{"compound": "MgPb₂SnTe₃S", "space_group": "Pm", "method": "r2SCAN", "ρ_calc [g cm⁻³]": 6.431, "average nearest-neighbor distance ⟨d_NN⟩ [Å]": 2.854, "cell length a [Å]": 7.575, "b lattice parameter [Å]": 4.400, "c-axis lattice parameter [Å]": 7.822, "β (conventional cell) [deg]": 105.6}
{"compound": "Sc₂Li", "space_group": "P2₁/m", "method": "r2SCAN", "ρ_calc [g cm⁻³]": 2.369, "average nearest-neighbor distance ⟨d_NN⟩ [Å]": 3.021, "average distance between Li and its 12 nearest neighbours [Å]": 3.164}
{"compound": "Cs₃NbO₄", "space_group": "Imm2", "method": "PBEsol", "ρ_calc [g cm⁻³]": 4.521, "average nearest-neighbor distance ⟨d_NN⟩ [Å]": 2.198, "cell length a [Å]": 6.530, "b lattice parameter [Å]": 8.993, "c-axis lattice parameter [Å]": 6.950, "avg. 1NN shell distance (Cs site) [Å]": 2.929}
{"compound": "K3Na3Sb2AsH3", "space_group": "R3", "method": "r2SCAN", "ρ_calc [g cm⁻³]": 2.533, "average nearest-neighbor distance ⟨d_NN⟩ [Å]": 2.342, "cell length a [Å]": 9.174, "c-axis lattice parameter [Å]": 13.70, "average Sb nearest-neighbor distance [Å]": 1.742, "average As nearest-neighbor distance [Å]": 1.545}
{"compound": "LaAgO3", "space_group": "R-3c", "method": "r2SCAN", "ρ_calc [g cm⁻³]": 7.265, "average nearest-neighbor distance ⟨d_NN⟩ [Å]": 2.165, "cell length a [Å]": 5.878, "c-axis lattice parameter [Å]": 13.51, "⟨d⟩ from the Ag site to its 6 NNs [Å]": 2.111}
{"compound": "Mg₂HfRh₄In", "space_group": "P4/mmm", "method": "r2SCAN", "ρ_calc [g cm⁻³]": 9.977, "average nearest-neighbor distance ⟨d_NN⟩ [Å]": 2.726, "cell length a [Å]": 4.444, "c-axis lattice parameter [Å]": 6.351, "⟨d⟩ from the Hf site to its 8 NNs [Å]": 2.721}
{"compound": "Sr₄Pt", "space_group": "P2/m", "method": "PBEsol", "ρ_calc [g cm⁻³]": 4.154, "average nearest-neighbor distance ⟨d_NN⟩ [Å]": 2.932, "cell length a [Å]": 6.958, "b lattice parameter [Å]": 4.374, "c-axis lattice parameter [Å]": 7.166, "β (conventional cell) [deg]": 91.03}
{"compound": "CdAsSe₃", "space_group": "R3̄", "method": "r²SCAN+D3(BJ)", "ρ_calc [g cm⁻³]": 5.472, "average nearest-neighbor distance ⟨d_NN⟩ [Å]": 2.412, "cell length a [Å]": 6.610, "c-axis lattice parameter [Å]": 20.41, "⟨d⟩ from the As site to its 4 NNs [Å]": 2.347}
{"compound": "CdBe₄S₂Se₃", "space_group": "R3m", "method": "r2SCAN", "ρ_calc [g cm⁻³]": 4.126, "average nearest-neighbor distance ⟨d_NN⟩ [Å]": 2.191, "cell length a [Å]": 3.691, "c-axis lattice parameter [Å]": 46.00, "⟨d⟩ from the Be site to its 4 NNs [Å]": 2.225}
{"compound": "IrCuGa₄", "space_group": "I422", "method": "r2SCAN", "ρ_calc [g cm⁻³]": 9.621, "average nearest-neighbor distance ⟨d_NN⟩ [Å]": 2.579, "cell length a [Å]": 6.057, "c-axis lattice parameter [Å]": 5.030, "⟨d⟩ from the Ga site to its 15 NNs [Å]": 2.974}
{"compound": "VSnS₃Te", "space_group": "P3m1", "method": "r²SCAN+D3(BJ)", "ρ_calc [g cm⁻³]": 4.952, "average nearest-neighbor distance ⟨d_NN⟩ [Å]": 2.549, "cell length a [Å]": 3.583, "c-axis lattice parameter [Å]": 11.87, "⟨d⟩ from the V site to its 6 NNs [Å]": 2.437}
{"compound": "La₄Se₃SCl₄", "space_group": "Pm", "method": "r2SCAN", "ρ_calc [g cm⁻³]": 5.328, "average nearest-neighbor distance ⟨d_NN⟩ [Å]": 2.963, "cell length a [Å]": 7.600, "b lattice parameter [Å]": 4.348, "c-axis lattice parameter [Å]": 9.114, "β (conventional cell) [deg]": 90.22}
{"compound": "TaWRu₄", "space_group": "Cmmm", "method": "PBEsol", "ρ_calc [g cm⁻³]": 14.25, "average nearest-neighbor distance ⟨d_NN⟩ [Å]": 2.610, "cell length a [Å]": 4.342, "b lattice parameter [Å]": 9.511, "c-axis lattice parameter [Å]": 4.339, "⟨d⟩ from the Ru site to its 8 NNs [Å]": 2.732}
{"compound": "InSCl", "space_group": "P3m1", "method": "HSE06+D3", "ρ_calc [g cm⁻³]": 3.520, "average nearest-neighbor distance ⟨d_NN⟩ [Å]": 2.376, "cell length a [Å]": 3.936, "c-axis lattice parameter [Å]": 6.409, "⟨d⟩ from the In site to its 4 NNs [Å]": 2.452}
{"compound": "NiRhAl₂", "space_group": "Fm3̄m", "method": "r2SCAN", "ρ_calc [g cm⁻³]": 7.094, "average nearest-neighbor distance ⟨d_NN⟩ [Å]": 2.540, "cell length a [Å]": 5.866, "⟨d⟩ from the Rh site to its 8 NNs [Å]": 2.540}
{"compound": "TaRh2Al3", "space_group": "P4/mmm", "method": "r2SCAN", "ρ_calc [g cm⁻³]": 9.047, "average nearest-neighbor distance ⟨d_NN⟩ [Å]": 2.611, "cell length a [Å]": 2.939, "c-axis lattice parameter [Å]": 9.940, "⟨d⟩ from the Ta site to its 12 NNs [Å]": 2.883}
{"compound": "Mo₃Ru", "space_group": "P2/m", "method": "r2SCAN", "ρ_calc [g cm⁻³]": 10.66, "average nearest-neighbor distance ⟨d_NN⟩ [Å]": 2.665, "cell length a [Å]": 2.729, "b lattice parameter [Å]": 4.364, "c-axis lattice parameter [Å]": 5.174, "β (conventional cell) [deg]": 100.5}
{"compound": "Sr2HfZrO6", "space_group": "I4/m", "method": "r2SCAN", "ρ_calc [g cm⁻³]": 6.510, "average nearest-neighbor distance ⟨d_NN⟩ [Å]": 2.185, "cell length a [Å]": 5.757, "c-axis lattice parameter [Å]": 8.326, "average distance between Hf and its 6 nearest neighbours [Å]": 2.077, "average distance between Zr and its 6 nearest neighbours [Å]": 2.092}
{"compound": "Mg₄Zn₂GeO₈", "space_group": "I4/mmm", "method": "r2SCAN", "ρ_calc [g cm⁻³]": 4.757, "average nearest-neighbor distance ⟨d_NN⟩ [Å]": 2.013, "cell length a [Å]": 5.963, "c-axis lattice parameter [Å]": 8.415, "average distance between Mg and its 6 nearest neighbours [Å]": 2.113, "average distance between Zn and its 6 nearest neighbours [Å]": 2.113}
{"compound": "LuIn2Al", "space_group": "P4/mmm", "method": "r2SCAN", "ρ_calc [g cm⁻³]": 8.229, "average nearest-neighbor distance ⟨d_NN⟩ [Å]": 3.123, "cell length a [Å]": 4.417, "c-axis lattice parameter [Å]": 4.464, "⟨d⟩ from the Lu site to its 12 NNs [Å]": 3.134}
{"compound": "Pb₂GeSiO₈", "space_group": "C2/m", "method": "r2SCAN", "ρ_calc [g cm⁻³]": 7.992, "average nearest-neighbor distance ⟨d_NN⟩ [Å]": 1.872, "cell length a [Å]": 9.282, "b lattice parameter [Å]": 6.153, "c-axis lattice parameter [Å]": 4.681, "β (conventional cell) [deg]": 91.28}
{"compound": "Nb4VZn", "space_group": "Amm2", "method": "r2SCAN", "ρ_calc [g cm⁻³]": 8.148, "average nearest-neighbor distance ⟨d_NN⟩ [Å]": 2.743, "cell length a [Å]": 3.366, "b lattice parameter [Å]": 4.439, "c-axis lattice parameter [Å]": 13.31, "average distance between V and its 8 nearest neighbours [Å]": 2.758}
{"compound": "Ir₄P₄TeS₃", "space_group": "R3", "method": "HSE06", "ρ_calc [g cm⁻³]": 9.745, "average nearest-neighbor distance ⟨d_NN⟩ [Å]": 2.270, "cell length a [Å]": 8.201, "c-axis lattice parameter [Å]": 9.799, "average distance between Te and its 4 nearest neighbours [Å]": 2.481, "average distance between S and its 4 nearest neighbours [Å]": 2.386}
{"compound": "Sc2AgAl", "space_group": "P4/mmm", "method": "r2SCAN", "ρ_calc [g cm⁻³]": 4.731, "average nearest-neighbor distance ⟨d_NN⟩ [Å]": 2.947, "cell length a [Å]": 3.330, "c-axis lattice parameter [Å]": 7.113, "⟨d⟩ from the Ag site to its 8 NNs [Å]": 2.943}
{"compound": "In₂Sb", "space_group": "C2/m", "method": "PBEsol", "ρ_calc [g cm⁻³]": 7.375, "average nearest-neighbor distance ⟨d_NN⟩ [Å]": 3.182, "cell length a [Å]": 11.75, "b lattice parameter [Å]": 3.959, "c-axis lattice parameter [Å]": 7.147, "β (conventional cell) [deg]": 107.8}
{"compound": "NiCo2In3", "space_group": "P4/mmm", "method": "PBEsol", "ρ_calc [g cm⁻³]": 9.806, "average nearest-neighbor distance ⟨d_NN⟩ [Å]": 2.668, "cell length a [Å]": 3.098, "c-axis lattice parameter [Å]": 9.193, "⟨d⟩ from the In site to its 8 NNs [Å]": 2.673}
{"compound": "ScIn3O6", "space_group": "R3", "method": "r2SCAN", "ρ_calc [g cm⁻³]": 6.451, "average nearest-neighbor distance ⟨d_NN⟩ [Å]": 2.104, "cell length a [Å]": 5.459, "c-axis lattice parameter [Å]": 14.52, "⟨d⟩ from the Sc site to its 6 NNs [Å]": 2.134}
{"compound": "MgTi₂O₅", "space_group": "Pmmn", "method": "PBEsol", "ρ_calc [g cm⁻³]": 3.458, "average nearest-neighbor distance ⟨d_NN⟩ [Å]": 1.850, "cell length a [Å]": 3.356, "b lattice parameter [Å]": 11.92, "c-axis lattice parameter [Å]": 4.802, "⟨d⟩ from the Mg site to its 8 NNs [Å]": 2.354, "lab value": "MgTi2O5 (Cmcm): density 3.66 g/cm³ (theoretical full density)"}
{"compound": "Ca₂Pt₂Cd", "space_group": "Immm", "method": "r2SCAN", "ρ_calc [g cm⁻³]": 8.689, "average nearest-neighbor distance ⟨d_NN⟩ [Å]": 2.816, "cell length a [Å]": 4.432, "b lattice parameter [Å]": 5.891, "c-axis lattice parameter [Å]": 8.531, "⟨d⟩ from the Cd site to its 4 NNs [Å]": 2.746}
{"compound": "Ta₂MoN₃", "space_group": "P6̄2c", "method": "r2SCAN", "ρ_calc [g cm⁻³]": 12.34, "average nearest-neighbor distance ⟨d_NN⟩ [Å]": 2.065, "cell length a [Å]": 5.186, "c-axis lattice parameter [Å]": 5.776, "⟨d⟩ from the Mo site to its 6 NNs [Å]": 2.158}
{"compound": "Zr₃In₂Zn", "space_group": "P4/mmm", "method": "r2SCAN", "ρ_calc [g cm⁻³]": 7.595, "average nearest-neighbor distance ⟨d_NN⟩ [Å]": 3.010, "cell length a [Å]": 3.119, "c-axis lattice parameter [Å]": 12.78, "⟨d⟩ from the Zn site to its 12 NNs [Å]": 2.973}
{"compound": "TaNb₃P₄O₄", "space_group": "Cm", "method": "r2SCAN", "ρ_calc [g cm⁻³]": 4.682, "average nearest-neighbor distance ⟨d_NN⟩ [Å]": 2.048, "cell length a [Å]": 17.61, "b lattice parameter [Å]": 3.868, "c-axis lattice parameter [Å]": 7.140, "β (conventional cell) [deg]": 109.2}